First-principles data

Crystal & Space group & Case & Functional & Remark & Result \\
\hline
Ga4NAs2Bi & R3m & - & r²SCAN & - & density 6.181 g/cm³; mean distance to the nearest neighbour 2.305 Å; lattice constant a 3.924 Å; lattice constant c 39.39 Å; mean distance from the Bi site to its 4 nearest neighbours 2.681 Å \\
Ba2WO5 & Pnma & +1.5% shear deformation between [001] and [100] & r²SCAN & - & energy relative to the unstrained cell 0.549 meV/atom; shear stress 0.751 GPa \\
CrZr2NbN4 & C2/m & - & OFR2 & doubtful: it includes the strain energy of another functional's geometry & formation energy -1.4 eV/atom \\
VPtAl & P63/mmc & at the lattice parameters of MnPtAl & LDA & - & net magnetic moment 0.0 μB/atom \\
Ca3TiN3 & Cmcm & - & PBEsol & - & formation energy -1.2 eV/atom \\
Gd2CrO6 & I-42m & at the lattice parameters of Gd2MoO6 & PBEsol & - & largest spin moment on one atom 6.785 μB \\
ordered ZrS0.8Se1.2 & P3m1 & - & r2SCAN+D3(BJ) & - & theoretical smallest direct gap 1.244 eV \\
Tl2SiSTe2 & I4mm & - & PBEsol & doubtful & density of states within about 0.2 eV of the Fermi level 0.276 states/eV per atom \\
Zr6FeZn5 & Immm & - & PBEsol & - & lattice constant a 4.625 Å; lattice constant b 6.550 Å; lattice constant c 13.81 Å; density 7.383 g/cm³; mean distance to the nearest neighbour 2.783 Å \\
Hf5Zn3 & P4/mmm & - & PBEsol & - & volume 19 Å³/atom \\
Mo4GaPbC2 & P-6m2 & - & PBEsol & - & formation energy 0.0 eV/atom \\
CrNi6Si & P4/mmm & - & PBEsol & - & theoretical band gap 0.0 eV \\
ZrPt7 & I4/mmm & - & r²SCAN & - & density 19.07 g/cm³; mean distance to the nearest neighbour 2.791 Å; lattice constant a 3.980 Å; lattice constant c 16.02 Å; mean distance from the Zr site to its 12 nearest neighbours 2.811 Å \\
ZnBe2S2Se & C222 & - & r²SCAN & - & formation energy -0.8 eV/atom \\
Ir3Si & I4/mcm & - & LDA & - & density of states within about 0.2 eV of the Fermi level 0.594 states/eV per atom \\
ordered Zr0.75Ti0.25Se0.5Te1.5 & P2/m & - & rev-vdW-DF2 & - & theoretical band gap 0.0 eV \\